Calculated properties

| crystal | space group | case | functional | remark | result |
|---|---|---|---|---|---|
| zinkosite (zinc sulfate) | - | +1.6% uniaxial deformation along [010] | GGA-PBEsol | - | ΔE vs. the undeformed cell 0.559 meV atom⁻¹; longitudinal stress in uniaxial tension (+) or compression (−) 1.348 GPa |
| TiO2 | P3221 | +1.6% biaxial strain in the (0001) plane, other dimensions held | PET-OMAD-S (machine-learned potential) | - | ΔE vs. the undeformed cell 4.746 meV atom⁻¹; average in-plane stress (tensile positive) 2.409 GPa |
| Ta2NbGe3Si3 | C2 | +0.5% uniaxial strain along [100] | PET-OMat-S (machine-learned potential) | - | ΔE vs. the undeformed cell 0.314 meV atom⁻¹; longitudinal stress in uniaxial tension (+) or compression (−) 1.280 GPa |
| Tl2ClI | Amm2 | -4.5% uniaxial deformation along [100] | MACE-MPA-0 (machine-learned potential) | - | ΔE vs. the undeformed cell 2.911 meV atom⁻¹; longitudinal stress in uniaxial tension (+) or compression (−) -0.501 GPa |
| Ga2Rh3La | P6/mmm | (0001)-plane biaxial strain: +2%, cell clamped out of plane | GGA-PBEsol | doubtful | ΔE vs. the undeformed cell 12.46 meV atom⁻¹ |
| beta-manganese dioxide | - | +2.25% uniaxial deformation along [110] | PET-OMat-S (machine-learned potential) | - | ΔE vs. the undeformed cell 5.383 meV atom⁻¹; longitudinal stress in uniaxial tension (+) or compression (−) 7.552 GPa |
| MoCuKN2 | P-4m2 | -1.5% strain along [100], no Poisson relaxation | SevenNet-l3i5 (machine-learned potential) | - | ΔE vs. the undeformed cell 1.511 meV atom⁻¹; longitudinal stress in uniaxial tension (+) or compression (−) -1.907 GPa |
| Pt2Ti2GeSi | P-4m2 | biaxial ε∥ = -0.75%, (001) plane | PW91 | - | ΔE vs. the undeformed cell 1.185 meV atom⁻¹; average in-plane stress (tensile positive) -1.434 GPa |
| CaCu5-type Cu5Gd | - | -1% uniaxial deformation along [11-20] | SevenNet-0 (machine-learned potential) | - | ΔE vs. the undeformed cell 0.436 meV atom⁻¹; longitudinal stress in uniaxial tension (+) or compression (−) -0.928 GPa |
| RuTiSr2O6 | P4/mmm | biaxial ε∥ = +3%, (001) plane | PET-OMat-S (machine-learned potential) | - | ΔE vs. the undeformed cell 20.18 meV atom⁻¹; average in-plane stress (tensile positive) 8.271 GPa |
| SiGe | P63mc | biaxial ε∥ = -1.5%, (11-20) plane | SCAN | - | ΔE vs. the undeformed cell 5.854 meV atom⁻¹; average in-plane stress (tensile positive) -3.154 GPa |
| Mo2N | I41/amd | +2.4% biaxial strain in the (001) plane | PET-OMAD-S (machine-learned potential) | - | ΔE vs. the undeformed cell 19.66 meV atom⁻¹; average in-plane stress (tensile positive) 11.03 GPa |
| PbCsClBr2 | P4/mmm | -4.5% uniaxial deformation along [100] | PET-OMAD-S (machine-learned potential) | - | ΔE vs. the undeformed cell 15.04 meV atom⁻¹; longitudinal stress in uniaxial tension (+) or compression (−) -2.967 GPa |
| MoGeSi | Cmmm | +1.2% uniaxial strain along [001] | PET-MAD-S 1.6 (machine-learned potential) | - | ΔE vs. the undeformed cell 2.356 meV atom⁻¹; longitudinal stress in uniaxial tension (+) or compression (−) 4.624 GPa |
| RbCsClI | P4mm | biaxial ε∥ = -1.2%, (001) plane | GGA-PBEsol | - | ΔE vs. the undeformed cell 1.412 meV atom⁻¹; average in-plane stress (tensile positive) -0.385 GPa |
| InSbSe2Te | R3m | biaxial ε∥ = +2%, (0001) plane | PBE+D3(BJ) | - | ΔE vs. the undeformed cell 5.276 meV atom⁻¹; average in-plane stress (tensile positive) 1.502 GPa |
| SnGe | Pmm2 | -2% uniaxial strain along [010] | SevenNet-l3i5 (machine-learned potential) | - | ΔE vs. the undeformed cell 1.604 meV atom⁻¹; longitudinal stress in uniaxial tension (+) or compression (−) -0.886 GPa |
| Sn2Rb2O5 | P4/mmm | +2.4% strain along [100], no Poisson relaxation | GGA-PBEsol | - | ΔE vs. the undeformed cell 4.220 meV atom⁻¹; longitudinal stress in uniaxial tension (+) or compression (−) 3.435 GPa |
| PbCa2BaO | P4/mmm | (100)-plane biaxial strain: +1%, cell clamped out of plane | GGA-PBE | - | ΔE vs. the undeformed cell 1.418 meV atom⁻¹; average in-plane stress (tensile positive) 0.939 GPa |
| Ni2PdFe2Mn | Cm | biaxial ε∥ = +2.4%, (001) plane | SevenNet-l3i5 (machine-learned potential) | - | ΔE vs. the undeformed cell 8.180 meV atom⁻¹; average in-plane stress (tensile positive) 4.061 GPa |
| GeBi2Se2Te2 | - | 2D form, uniaxial strain of -2% in the sheet plane, transverse to the shortest primitive vector | optB88-vdW | - | ΔE vs. the undeformed cell 2.215 meV atom⁻¹; uniaxial stress (tension positive) -1.595 N/m |
| Cu2CsCl3 | Cmcm | biaxial ε∥ = +3%, (001) plane | GGA-PBEsol | - | ΔE vs. the undeformed cell 1.716 meV atom⁻¹; average in-plane stress (tensile positive) 0.492 GPa |
| Sn2TiS3Se3 | - | 2D form, uniaxial ε = +1% along the shortest lattice translation | PET-MAD-S 1.6+D3(BJ) (machine-learned potential) | - | ΔE vs. the undeformed cell 0.804 meV atom⁻¹; uniaxial stress (tension positive) 0.634 N/m |
| Ti3NbO8 | Pmm2 | biaxial ε∥ = -2.4%, (010) plane | GGA-PBE | - | ΔE vs. the undeformed cell 12.49 meV atom⁻¹; average in-plane stress (tensile positive) -4.543 GPa |
| AlInSb2 | P3m1 | sheared by +1.8% between the [11-20] and [0001] axes | GGA-PBEsol | - | ΔE vs. the undeformed cell 0.619 meV atom⁻¹; shear stress τ 0.345 GPa |
| In3Al2As5 | Cm | -1.5% biaxial strain in the (001) plane | SevenNet-0 (machine-learned potential) | - | ΔE vs. the undeformed cell 3.020 meV atom⁻¹; average in-plane stress (tensile positive) -1.198 GPa |
| W4S7Se | P3m1 | +1.6% biaxial strain in the (0001) plane | PBE+D3(BJ) | - | ΔE vs. the undeformed cell 8.036 meV atom⁻¹; average in-plane stress (tensile positive) 4.420 GPa |
| In3PAsSb | Cm | -1.5% uniaxial deformation along [100] | SevenNet-0 (machine-learned potential) | - | ΔE vs. the undeformed cell 0.964 meV atom⁻¹; longitudinal stress in uniaxial tension (+) or compression (−) -0.670 GPa |
| InSc2YN4 | P2/m | biaxial ε∥ = +2.25%, (001) plane | GGA-PBEsol | - | ΔE vs. the undeformed cell 15.01 meV atom⁻¹; average in-plane stress (tensile positive) 8.828 GPa |
| zinc-blende CdTe | F-43m | -1% biaxial strain in the (111) plane | CHGNet 0.3.0+D3(BJ) (machine-learned potential) | - | ΔE vs. the undeformed cell 0.162 meV atom⁻¹; average in-plane stress (tensile positive) -0.052 GPa |
| SiO2 | P6222 | +2% uniaxial strain along [0001] | r²SCAN | - | ΔE vs. the undeformed cell 1.791 meV atom⁻¹; longitudinal stress in uniaxial tension (+) or compression (−) 2.210 GPa |
| Pd4GeSi | C2/m | biaxial ε∥ = -2.4%, (001) plane | MACE-MPA-0 (machine-learned potential) | doubtful | ΔE vs. the undeformed cell 10.05 meV atom⁻¹; average in-plane stress (tensile positive) -4.107 GPa |